Task: estimate the DFT-r2SCAN result for RuTmBa2O6 (Fm-3m, No. 225) (for T = 600 K).
Answer: frequency at 50% cumulative lattice thermal conductivity for 100 nm grains 107 cm^-1 and frequency at 90% cumulative lattice thermal conductivity for 100 nm grains 226 cm^-1

Task: estimate the DFT-r2SCAN result for NpCuKS3 (Cmcm, No. 63) (for T = 300 K).
Answer: frequency at 50% cumulative lattice thermal conductivity for 100 nm grains 53 cm^-1 and frequency at 90% cumulative lattice thermal conductivity for 100 nm grains 99 cm^-1

Q: What does DFT-r2SCAN give for ZrTeO5 (C2/c, No. 15) (for T = 600 K)?
A: The frequency at 50% cumulative lattice thermal conductivity for 100 nm grains is 109 cm^-1 and the frequency at 90% cumulative lattice thermal conductivity for 100 nm grains is 297 cm^-1.

Q: What does r²SCAN+U give for MnGdGe2O7 (Cmme, No. 67) (for T = 600 K)?
A: The frequency at 50% cumulative lattice thermal conductivity for 100 nm grains is 77 cm^-1 and the frequency at 90% cumulative lattice thermal conductivity for 100 nm grains is 347 cm^-1.

Task: estimate the DFT-r2SCAN result for AuLi3O3 (P42/mnm, No. 136) (for T = 300 K).
Answer: frequency at 50% cumulative lattice thermal conductivity for 100 nm grains 59 cm^-1 and frequency at 90% cumulative lattice thermal conductivity for 100 nm grains 325 cm^-1

Task: estimate the DFT-r2SCAN result for Bi2GdO4Cl (P4/mmm, No. 123) (for T = 300 K).
Answer: frequency at 50% cumulative lattice thermal conductivity for 100 nm grains 72 cm^-1 and frequency at 90% cumulative lattice thermal conductivity for 100 nm grains 324 cm^-1

Q: What does DFT-r2SCAN give for BaHo2O4 (Pnma) (at 300 K)?
A: The frequency at 50% cumulative lattice thermal conductivity for 100 nm grains is 82 cm^-1 and the frequency at 90% cumulative lattice thermal conductivity for 100 nm grains is 147 cm^-1.

Task: estimate the r²SCAN+rVV10 result for Ba3SiS5 (Pnma, No. 62) (for T = 300 K).
Answer: frequency at 50% cumulative lattice thermal conductivity for 100 nm grains 38 cm^-1 and frequency at 90% cumulative lattice thermal conductivity for 100 nm grains 100 cm^-1

Task: estimate the DFT-r2SCAN result for half-Heusler AlLiSi (for T = 600 K).
Answer: frequency at 50% cumulative lattice thermal conductivity for 100 nm grains 160 cm^-1 and frequency at 90% cumulative lattice thermal conductivity for 100 nm grains 271 cm^-1

Q: What does DFT-r2SCAN give for InIr2Ta2Sb (I-42d, No. 122) (for T = 300 K)?
A: The frequency at 50% cumulative lattice thermal conductivity for 100 nm grains is 84 cm^-1 and the frequency at 90% cumulative lattice thermal conductivity for 100 nm grains is 143 cm^-1.

Task: estimate the DFT-r2SCAN result for CrNaSe2 (R-3m, No. 166) (for T = 600 K).
Answer: frequency at 50% cumulative lattice thermal conductivity for 100 nm grains 91 cm^-1 and frequency at 90% cumulative lattice thermal conductivity for 100 nm grains 156 cm^-1

Q: What does r²SCAN+rVV10 give for ordered Sr0.75Ca0.25Te (Cmmm, No. 65) (for T = 600 K)?
A: The frequency at 50% cumulative lattice thermal conductivity for 100 nm grains is 57 cm^-1 and the frequency at 90% cumulative lattice thermal conductivity for 100 nm grains is 93 cm^-1.

Q: What does DFT-r2SCAN give for BaAl2SiS6 (P1) (at 300 K)?
A: The frequency at 50% cumulative lattice thermal conductivity for 100 nm grains is 67 cm^-1 and the frequency at 90% cumulative lattice thermal conductivity for 100 nm grains is 251 cm^-1.

Task: estimate the r²SCAN+U result for NiAgF6 (P21/c, No. 14) (for T = 300 K).
Answer: frequency at 50% cumulative lattice thermal conductivity for 100 nm grains 71 cm^-1 and frequency at 90% cumulative lattice thermal conductivity for 100 nm grains 164 cm^-1

Task: estimate the r²SCAN+U result for MnZn4O5 (P3m1, No. 156) (for T = 300 K).
Answer: frequency at 50% cumulative lattice thermal conductivity for 100 nm grains 106 cm^-1 and frequency at 90% cumulative lattice thermal conductivity for 100 nm grains 195 cm^-1

Q: What does DFT-r2SCAN give for Cu3CaO4 (Cmmm, No. 65) (for T = 300 K)?
A: The frequency at 50% cumulative lattice thermal conductivity for 100 nm grains is 116 cm^-1 and the frequency at 90% cumulative lattice thermal conductivity for 100 nm grains is 265 cm^-1.